DFT-r2SCAN predicts that a (110)-oriented surface of ZnRuZr2 [P4/mmm, No. 123] (9.2 Å thin film) has a work function φ of 4.1 eV.

DFT-r2SCAN gives a (10-10)-oriented surface of Al3AuY3Si2 [P-62m, No. 189] (17.9 Å thin film) a work function φ of 2.8 eV.

DFT (LDA) predicts that a (100)-oriented surface of RhCaSi [P4/nmm, No. 129] (10.2 Å thin film) has a work function φ of 3.6 eV.

DFT (LDA) gives a (10-10)-oriented surface of Hg2U [P6/mmm, No. 191] (8.8 Å thin film) a work function φ of 4.8 eV.

DFT-r2SCAN predicts that a (11-20)-oriented surface of GaZnTi [P63/mmc, No. 194] (6.3 Å thin film) has a work function φ of 4.7 eV.

DFT-PBEsol gives a (10-10)-oriented surface of In3CuPd2La3 [P-62m, No. 189] (6.6 Å thin film) a work function φ of 2.7 eV.

DFT-r2SCAN predicts that a (110) film of ZrAu2 (about 10 Å thick, with Ag for the outermost Au) has a work function φ of 4.4 eV.

optB88-vdW gives a (010)-oriented surface of BiCu2Ba2S5 [C2/m, No. 12] (6.0 Å thin film) a work function φ of 4.3 eV.

HSE12s gives a (001)-oriented surface of Sn6Rh4Ba [I-42m, No. 121] (9.6 Å thin film) a work function φ of 4.4 eV.

DFT-r2SCAN predicts that a (0001) slab of Cu3Si (roughly 8 angstroms thick) (remark: doubtful: the k-mesh, or the interpolation on it, may be too coarse) has a work function φ of 4.8 eV.

DFT-PBEsol predicts that V substituting for W (next to 5 S and 1 Te) in a sheet of W2S3Te (1 in 12) (remark: doubtful) has a work function φ of 5.8 eV.

r2SCAN+D4 predicts that a (110)-oriented surface of Au2CaBa [P4/mmm, No. 123] (10.6 Å thin film) has a work function φ of 2.5 eV.